First-principles data

r2SCAN+rVV10//rev-vdW-DF2 predicts that Rh(C2H4)2Cp adsorbed on Rh(100) (remark: the same calculation in rev-vdW-DF2 missed its lab check; an adsorbate's ring lies on the surface, and has nearly left its metal; some starts fell apart, so it may be short-lived) has a formation energy (against Rh(C2H4)2Cp(g)) of -4.07 eV and a formation energy (against Rh(s), CH4(g) and H2(g)) of 7.44 eV.
r2SCAN on HSE06 geometries gives a P–P defect pair (PSi–PC) in 4H-silicon carbide (4H polytype, charge +1, spin 1/2, on the hexagonal site of C and the quasi-cubic site of Si, about Cs symmetry, nucleus: P with 3 Si at 2.15 to 2.17 Å and 1 P at 2.20 Å, part of the defect, 2.2 Å from the atom with the most spin) (remark: this charge is never the stable one) a net spin on the atom (in its Voronoi cell) of 0.082 electrons.
rev-vdW-DF2 on r2SCAN+rVV10 geometries gives lone V atom on a free-standing 1H-MoS$_2$ sheet, one layer thick, with Re substituting for one Mo (remark: not checked against measurements; assumes that the spin changes freely; a lower state that displaces an atom of the sheet isn't counted) a barrier to pass through the sheet from its deepest site of 1.80 eV.
r2SCAN on r2SCAN+rVV10 geometries gives the reaction Ge-Se + H2O → Ge-OH + H-Se of one molecule with one Ge-Se bond in amorphous phase of GeSe (one scissile bond of 2.52 Å selected for a low-lying transition state, with 3 Se around the target Ge and 2 Ge around the leaving Se, whose other bond is at 89° to it) (remark: the same calculation in r2SCAN+rVV10 missed its lab check on reaction energies; a learned potential made the glass; the attacked bond doesn't fully break) a reaction energy (from the free gas and the empty glass, negative if favourable) of 0.47 eV.
r2SCAN with a full core hole gives an O atom (neighbours Ga at 1.95 Å (which has 5 O), Ga at 2.01 Å (5 O), In at 2.18 Å (6 O), In at 2.42 Å (5 O)) in amorphous oxide with a metal composition of In:Ga:Zn = 2:2:1 (quenched structure 5, no defects, broadening of 1 eV, energy axis shifted so the ZnO peak matches experiment) (remark: not checked against measurements; a learned potential made the glass) a peak cross-section of the O K-edge absorption (1st of 2 peaks) of 1.10 Mb and a peak cross-section of the O K-edge absorption (2nd of 2 peaks) of 1.16 Mb.
r2SCAN+rVV10 predicts that a near-interface Si dangling bond backed by three C, SiO$_2$ on 4H-SiC(11$\bar{2}$0) (0.8 Å into the 4H-SiC from interface 1, total charge 0, reaction: Si-H + HF → Si-F + H2) (remark: one path at one site in one model; not checked against measurements) has a forward barrier of 1.96 eV, a reverse barrier of 1.42 eV and a reaction energy (final less initial state) of 0.54 eV.
RPBE//r2SCAN+rVV10 gives the etch step (*Ge)2(*GeH)Ge• + CCl4(g) → (*Ge)2(*GeH)GeCl + CCl3(g) (the dangling bond taking Cl from CCl4) on Ge(100)-(2×1), with one H on each dimer atom (1.28 nm² cell) (remark: not checked against measurements) an adsorption energy before reaction (negative if bound) of 0.13 eV, a reaction energy (from the separated reactants to the separated products) of -0.79 eV, a reaction energy (from the separated reactants to the adsorbed products, before desorption) of -0.63 eV and a desorption energy of the gaseous product of -0.16 eV.
RPBE predicts that diffusion of the Cu self-interstitial along the coincidence interface of Al-terminated θ-CuAl2(001) with N-terminated WC-type TaN(0001) (matched at 3:15 surface cells, rotated by 15°, TaN strained by 0.1% and -3.7%) (remark: the same calculation in r2SCAN missed its lab check; an idealized interface) has a migration barrier (along [010]) of 1.08 eV, a migration barrier (along [-100]) of 1.08 eV, a migration barrier in the easiest direction minus the bulk's of 0.48 eV and a migration barrier in the easiest direction minus the bulk's, plus the segregation energy of -0.66 eV.
LAK on r2SCAN geometries gives an O atom (bonded to 4 In; 2.94 Å from the defect) at an O vacancy holding two H (charge +2; as one H on metal and a hydroxyl; the missing O was bonded to 3 In and 1 Ga; nearest metals Ga at 1.8 Å, In at 2.2 Å, In at 2.5 Å, In at 2.8 Å and In at 3.6 Å) in amorphous oxide with a metal composition of In:Ga:Zn = 10:1:1 (remark: such values missed their lab check; a learned potential made the glass; includes a lasting rearrangement of the glass) a quadrupole coupling C_Q of ¹⁷O of -2.39 MHz.
DD-PBE0 gives the F dopant at the O site of amorphous In-Zn-O with cation ratio In:Zn = 1:3 (O site originally coordinated by Zn (2.02 Å) and three In (2.11, 2.11 and 2.45 Å)) (remark: a learned potential made the glass; not checked against measurements; one site in one model) a Fermi level, counted upwards from the conduction band minimum, at which the ion takes two electrons and parts into a neutral O vacancy and a distant ion (charge +1) of 0.71 eV.
rev-vdW-DF2 gives C2H5 adsorbed on Mo(110) precovered with 5.3 I per nm² (1.12 nm² cell) (remark: this method missed its lab check on clean surfaces) a formation energy (against CH4(g) and H2(g)) of 1.23 eV and a change in adsorption energy from the clean surface (positive if weaker) of 0.83 eV.
DFT-HSE06 gives Pd incorporated on the Al sublattice (PdAl) in wurtzite aluminum nitride (charge +1, spin 1, about C3v symmetry, nucleus: Al with 4 N at 1.87 to 1.91 Å, 3.02 Å from the atom with the most spin, mean of 3 alike) (remark: the isotropic part lacks core polarization) a principal ²⁷Al hyperfine value (smallest in size) of -4.39 MHz, a principal ²⁷Al hyperfine value (middle in size) of -5.18 MHz and a principal ²⁷Al hyperfine value (largest in size) of -5.52 MHz.
DFT-r2SCAN gives an O atom (bonded to 3 In and 1 Ga; to 2 In and 1 Ga without the defect; 3.64 Å from the defect) at an O vacancy with one H 3.6 Å away (charge -1; as H on metal; the missing O was bonded to 1 In, 2 Ga and 1 Zn; the metals nearest to the vacant site are Ga at 1.3 Å, In at 1.7 Å, Zn at 2.7 Å, Ga at 3.1 Å and Zn at 3.3 Å) in amorphous In-Ga-Zn oxide (In:Ga:Zn = 2:1:3) (remark: such values missed their lab check; a learned potential made the glass; metals trap two of the electrons, and in HSE06 such forms are almost never as stable as charge +1) a quadrupole coupling C_Q of ¹⁷O of -2.52 MHz and a field-gradient asymmetry η of 0.79.
LAK on r2SCAN geometries gives bulk AlSb (F-43m) in which 1.56% of the antimony sites are occupied by carbon (impurity density 2.7×10²⁰ cm⁻³) (non-SOC calculation, ordered array of charge-neutral dopants, undoped r2SCAN+rVV10 cell parameters) (remark: not checked against measurements) a band velocity relative to the undoped band's (corrected for the array's band folding, at the Fermi surface) of 0.98, a spectral weight kept by the unfolded band (at the Fermi surface) of 95 %, a share of the band on C (at the Fermi surface) of 0.4 % and a share of the band on the replaced atom before doping (at the Fermi surface) of 1.3 %.
DFT-PBEsol predicts that zinc replacing aluminum at the 60-degree (1/2)⟨110⟩ dislocation in aluminum (No. 225) (slip vector 1/2⟨110⟩ on (111), line sense along ⟨110⟩, one defect per 8.5 Å of dislocation length) has a distance from Zn to its nearest atom (in the bulk) of 2.83 Å and a Löwdin charge of Zn (in the bulk) of 1.23 e.
DFT-r2SCAN gives an O atom (bonded to 3 Ga; 3.39 Å from the defect) at an O vacancy with one H 2.3 Å away (charge -1; as H on metal; the missing O was bonded to 3 Ga; the metals nearest to the vacant site are Ga at 1.0 Å, Ga at 1.7 Å, Ga at 3.0 Å, Ga at 3.5 Å and Ga at 3.6 Å) in amorphous Ga2O3 (remark: such values missed their lab check; a learned potential made the glass; metals trap two of the electrons; includes a lasting rearrangement of the glass; the sign means little, as η is near 1) a quadrupole coupling C_Q of ¹⁷O of 6.00 MHz and a field-gradient asymmetry η of 0.91.